PBEsol gives the (100) surface of Nb6VPt in I4/mmm (11.4 Å film) a calculated energy gap of 0.00 eV. TASK predicts that monoclinic MgSSe₅Zn₅ in Pm has a calculated energy gap of 3.06 eV. r2SCAN predicts that an orthorhombic Ga₃N₂P(110) slab in Cmc2₁ (10.2 Å thick) has a calculated energy gap of 2.04 eV. r2SCAN+rVV10 predicts that a two-dimensional structure of monoclinic I₆Mg₂V in C2/m (2-layer) has a calculated energy gap of 2.28 eV. HSE06 predicts that a tetragonal SScZr(100) slab in P4/nmm (5.4 Å thick) has a calculated energy gap of 0.00 eV. optB86b-vdW predicts that a tetragonal AlTaY(100) slab in P4/nmm (8.1 Å thick) has a calculated energy gap of 0.00 eV. vdW-DF2 predicts that V10CuAu in C2/m has a calculated energy gap of 0.00 eV. r2SCAN gives Na4In3RhSe8 in R-3m a calculated energy gap of 0.88 eV. PBEsol+DMFT predicts that Nb3Mo2CrN6 in C2/m (remark: not the ground state) has a calculated energy gap of 0.00 eV. HSE06 predicts that RbKMg6Cd2P6 in Fmm2 has a calculated energy gap of 1.85 eV. r2SCAN gives a (100) film of CuAsSe2 (about 8 Å thick (on the ordered crystal's own axes), with P for the outermost As) a calculated energy gap of 0.51 eV. HSEsol gives monoclinic HfSe₄Sn in P2₁/m a calculated energy gap of 1.22 eV. HISS gives a (001) film of MnGaSn (about 12 Å thick, with Zn for the outermost Sn) a calculated energy gap of 0.00 eV. HSE06 gives a triclinic CuO₄Sr(001) slab in P1̄ (12.2 Å thick) a calculated energy gap of 0.00 eV. r2SCAN predicts that an orthorhombic IrPZr(100) slab in Pnma (9.7 Å thick) has a calculated energy gap of 0.00 eV. HSEsol predicts that an orthorhombic AlIn₂NP₂(010) slab in Imm2 (9.8 Å thick) has a calculated energy gap of 0.72 eV.